{"compound": "Rh(EtCp)(CO)2 adsorbed on Rh(111) precovered with 5.7 NH per nm²", "system": "slab area 1.57 × 10⁻¹⁴ cm² per cell", "method": "rev-vdW-DF2", "remark": "this method missed its lab check on clean surfaces; it may split as it lands", "coverage-induced change in adsorption energy from the clean surface (positive if weaker) [eV]": 0.91}
{"compound": "Ru(PhEt) adsorbed on Ru(10-15) precovered with 13.3 O per nm²", "system": "1.35 nm² cell, PhEt: ethylbenzene", "method": "RPBE//rev-vdW-DF2", "remark": "the same calculation in rev-vdW-DF2 missed its lab check on clean surfaces; an adsorbate's ring lies on the surface, and has nearly left its metal; the search may have missed a lower arrangement of the layer; it binds differently on the clean surface", "coverage-induced change in adsorption energy from the clean surface (positive if weaker) [eV]": 1.27}
{"compound": "TiBr4* on Br-precovered Al-terminated γ-TiAl(110) (7.3 Br per nm²)", "system": "slab area 1.37 × 10⁻¹⁴ cm² per cell", "method": "r2SCAN+rVV10//rev-vdW-DF2", "remark": "the same calculation in rev-vdW-DF2 missed its lab check on clean surfaces; the surface itself rearranges; an adsorbed state may be short-lived; the layer has a lower arrangement that the search missed; may include a further rebuilding of the surface; the slab's lower magnetic state isn't used; it binds differently on the clean surface", "coverage-induced change in adsorption energy from the clean surface (positive if weaker) [eV]": 2.01}
{"compound": "Cu(hfac)(cod) adsorbed on Al-terminated θ-CuAl2(001) precovered with 21.9 Cu per nm²", "system": "1.83 nm² cell, cod: 1,5-cyclooctadiene, hfac: hexafluoroacetylacetonate", "method": "RPBE//rev-vdW-DF2", "remark": "the same calculation in rev-vdW-DF2 missed its lab check on clean surfaces; the surface itself rearranges; the layer rearranges into a lower form than its reference; an adsorbed state may be short-lived; it may split as it lands; a bond is so stretched that an adsorbate may be little more than its pieces; the layer is metastable; the clean surface was searched harder than the layer", "coverage-induced change in adsorption energy from the clean surface (positive if weaker) [eV]": 0.99}
{"compound": "CH3CH(CH3)OH adsorbate on Ir(111) precovered with acetylacetonate (acac) at an areal density of 3.1 nm⁻²", "system": "1.61 nm² cell, acac: acetylacetonate", "method": "optB88-vdW//rev-vdW-DF2", "remark": "the same calculation in rev-vdW-DF2 missed its lab check on clean surfaces; the layer has a lower arrangement that the search missed; the search may have missed a lower arrangement of the layer; the clean surface's cell may differ in width; it binds differently on the clean surface", "coverage-induced change in adsorption energy from the clean surface (positive if weaker) [eV]": 0.36}
{"compound": "SiHCl3 adsorbed on Ni/Si-terminated NiSi(111) precovered with 1.3 iPr-amd per nm²", "system": "1.54 nm² cell, iPr-amd: N,N'-diisopropylacetamidinate", "method": "RPBE//rev-vdW-DF2", "remark": "the same calculation in rev-vdW-DF2 missed its lab check on clean surfaces; the clean surface's cell may differ in width", "coverage-induced change in adsorption energy from the clean surface (positive if weaker) [eV]": 0.26}
{"compound": "SiHCl2 adsorbed on Si-terminated MnP-type RhSi(011) (axes b < a < c) precovered with 4.4 PF3 per nm²", "system": "slab area 1.58 × 10⁻¹⁴ cm² per cell", "method": "optB88-vdW//rev-vdW-DF2", "remark": "the same calculation in rev-vdW-DF2 missed its lab check on clean surfaces; an adsorbed state may be short-lived", "coverage-induced change in adsorption energy from the clean surface (positive if weaker) [eV]": 1.23}
{"compound": "atomic Si adsorbed on Ni-terminated δ-Ni2Si(100) (axes b < a < c) precovered with 2.9 PF3 per nm²", "system": "slab area 1.05 × 10⁻¹⁴ cm² per cell", "method": "r2SCAN+rVV10//rev-vdW-DF2", "remark": "the same calculation in rev-vdW-DF2 missed its lab check on clean surfaces; the surface itself rearranges", "coverage-induced change in adsorption energy from the clean surface (positive if weaker) [eV]": 0.04}
{"compound": "SiH3Cl adsorbed on Si-terminated tetragonal MoSi2(112) precovered with 3.6 (Cp) per nm²", "system": "slab area 1.65 × 10⁻¹⁴ cm² per cell", "method": "RPBE//rev-vdW-DF2", "remark": "the same calculation in rev-vdW-DF2 missed its lab check on clean surfaces; the search may have missed a lower arrangement of the layer; the clean surface's cell may differ in width", "coverage-induced change in adsorption energy from the clean surface (positive if weaker) [eV]": 0.09}
{"compound": "Si2H6 on the Si-terminated (110) surface of Mo3Si precovered with 7.4 Br/nm²", "system": "slab area 1.35 × 10⁻¹⁴ cm² per cell", "method": "RPBE//rev-vdW-DF2", "remark": "the same calculation in rev-vdW-DF2 missed its lab check on clean surfaces; an adsorbate has partly split; it binds differently on the clean surface", "coverage-induced change in adsorption energy from the clean surface (positive if weaker) [eV]": 1.00}
{"compound": "Si2Cl6 on the Si-terminated (111) surface of CoSi2 precovered with 5.4 Co/nm²", "system": "slab area 1.12 × 10⁻¹⁴ cm² per cell", "method": "rev-vdW-DF2", "remark": "this method missed its lab check on clean surfaces; it binds differently on the clean surface", "coverage-induced change in adsorption energy from the clean surface (positive if weaker) [eV]": -0.67}
{"compound": "AlCl3 adsorbed on Al/Rh-terminated RhAl(110) precovered with 5.9 Cl per nm²", "system": "1.01 nm² cell", "method": "rev-vdW-DF2", "remark": "this method missed its lab check on clean surfaces; an adsorbed state may be short-lived; it may split as it lands", "coverage-induced change in adsorption energy from the clean surface (positive if weaker) [eV]": 0.87}
{"compound": "atomic H adsorbed on Al/Ni-terminated NiAl(110) precovered with 1.2 iPr-dad per nm²", "system": "1.64 nm² cell, iPr-dad: 1,4-diisopropyl-1,4-diazabutadiene", "method": "rev-vdW-DF2", "remark": "this method missed its lab check on clean surfaces; the clean surface's cell may differ in width", "coverage-induced change in adsorption energy from the clean surface (positive if weaker) [eV]": 0.01}
{"compound": "Mo(PF3)6 adsorbed on Mo(110) already carrying 3.4 I adatoms per square nanometre", "system": "slab area 1.75 × 10⁻¹⁴ cm² per cell", "method": "rev-vdW-DF2", "remark": "this method missed its lab check on clean surfaces; a ligand is bound by another atom than usual; it binds differently on the clean surface", "coverage-induced change in adsorption energy from the clean surface (positive if weaker) [eV]": -0.32}
{"compound": "SiH3Cl adsorbed on Ru/Si-terminated CsCl-type RuSi(110) precovered with 3.1 PF3 per nm²", "system": "slab area 0.97 × 10⁻¹⁴ cm² per cell", "method": "rev-vdW-DF2", "remark": "this method missed its lab check on clean surfaces; it may split as it lands; an adsorbed state may be short-lived", "coverage-induced change in adsorption energy from the clean surface (positive if weaker) [eV]": 0.36}